Formula	System	Theory	Remark	Result
amorphous In-Zn oxide (In:Zn = 5:1)	In atom (bonded to 5 O; to 6 O without the defect; 2.49 Å from the defect) at an O vacancy (charge 0; the missing O was bonded to 3 In and 1 Zn; nearest metals In at 2.0 Å, In at 2.2 Å, In at 2.5 Å, Zn at 3.3 Å and In at 3.5 Å)	LAK on r2SCAN geometries	such values missed their lab check, which had only other elements; a learned potential made the glass; it may ionize in a larger cell	¹¹⁵In C_Q -268 MHz
a-In-Zn-O (cation ratio In:Zn = 2:1)	In atom (with a share of the trapped electrons; neighbours O at 2.08, 2.15, 2.19 and 2.35 Å; nearest metal In at 2.93 Å; 2.26 Å from the defect) at interstitial H (charge -1; as a hydroxyl; nearest metals Zn at 2.2 Å, In at 2.3 Å, In at 2.4 Å, In at 2.6 Å and Zn at 2.7 Å)	DFT (r2SCAN)	such values missed their lab check, which had only other elements; a learned potential made the glass; it may ionize in a larger cell; metals trap two of the electrons, and in HSE06 such forms are almost never as stable as charge +1; includes a lasting rearrangement of the glass	¹¹⁵In C_Q -285 MHz; EFG asymmetry parameter η 0.73
a-In-Ga-O (cation ratio In:Ga = 2:1)	In atom (bonded to 6 O at 2.07 to 2.30 Å), pristine, quenched model 6	r2SCAN with semicore states	such values missed their lab check, which had only other elements; a learned potential made the glass	¹¹⁵In C_Q -253 MHz
amorphous In-Ga-Zn-O (In:Ga:Zn = 3:2:1)	In atom (with a share of the trapped electrons; neighbours O at 2.12, 2.12, 2.17 and 2.45 Å; nearest metal In at 2.90 Å; 1.69 Å from the defect) at an O vacancy with one H 2.8 Å away (charge -1; as H on metal; the missing O was bonded to 4 In; the metals nearest to the vacant site are In at 1.7 Å, In at 2.0 Å, In at 2.2 Å, In at 2.4 Å and Ga at 3.4 Å)	DFT (r2SCAN)	such values missed their lab check, which had only other elements; a learned potential made the glass; it may ionize in a larger cell; metals trap two of the electrons, and in HSE06 such forms are almost never as stable as charge +1	¹¹⁵In C_Q -139 MHz; EFG asymmetry parameter η 0.48
am-In₂O₃	In atom (bonded to 6 O at 2.14 to 2.29 Å), pristine, quenched model 7	LAK on r2SCAN geometries	such values missed their lab check, which had only other elements; a learned potential made the glass	¹¹⁵In C_Q 189 MHz
amorphous In-Ga-Zn-O (In:Ga:Zn = 3:1:1)	In atom (bonded to 6 O; 2.23 Å from the defect) at an O vacancy (charge +2; the missing O was bonded to 4 In; nearest metals In at 2.2 Å, In at 2.6 Å, In at 2.7 Å, In at 3.1 Å and In at 3.6 Å)	DFT (r2SCAN)	such values missed their lab check, which had only other elements; a learned potential made the glass	¹¹⁵In C_Q 183 MHz; EFG asymmetry parameter η 0.32
a-In-Ga-O (cation ratio In:Ga = 3:1)	In atom (bonded to 5 O; 3.08 Å from the defect) at interstitial H (charge -1; as a hydroxyl; nearest metals In at 2.5 Å, Ga at 2.7 Å, In at 2.8 Å, In at 2.8 Å and In at 3.1 Å)	HSE06 on r2SCAN geometries	such values missed their lab check, which had only other elements; a learned potential made the glass; metals trap two of the electrons, and in HSE06 such forms are almost never as stable as charge +1; the sign means little, as η is near 1	¹¹⁵In C_Q 181 MHz